TaGeSi (space group I4mm) by r²SCAN -> phonon-limited in-plane resistivity ρab at 300 K 9.149 micro-ohm cm, ρph(300 K) along c 12.69 micro-ohm cm, electron-phonon coupling parameter 0.291, conduction-electron mean free path at 300 K 13.68 nm; vs observed: TaGeSi (P6222): resistivity = 60 μΩ cm (298 K)
La2Se2S (space group P-3m1) by PBEsol (remark: doubtful: it relaxed to a cell whose proportions differ from the given one's by over 8%) -> Debye temperature (elastic) 162.4 K
w-BN (space group #186), at 8 GPa by PBEsol -> unit cell dimension a 2.526 Å, unit cell dimension c 4.178 Å, mass per unit volume 3.571 g/cc, mean NN distance 1.550 Å, minimum first-shell distance around N 1.550 Å, largest N–ligand distance in the first coordination shell 1.564 Å; vs observed: BN (w-BN, P63mc) at ambient pressure: a = 2.55, c = 4.213 Å (298 K, X-ray structural analysis); BN (wurtzite, P63mc) at ambient pressure: density = 3.48 g/cm³ (300 K)
HfTiNbN₃ (space group #107) by PBEsol -> B0 286 GPa